## Sr2TiNbO6 (space group P4/mmm), -1.2% uniaxial strain along [001]
DFT-PBEsol results
volume: 12.3 A^3/atom

## VB (vanadium monoboride) (space group Fm-3m)
SevenNet-0 (machine-learned potential) results
polycrystalline longitudinal sound velocity: 8.386 km/s
transverse wave speed cT in a polycrystalline solid: 4.396 km/s
ΘD (elastic): 697.5 K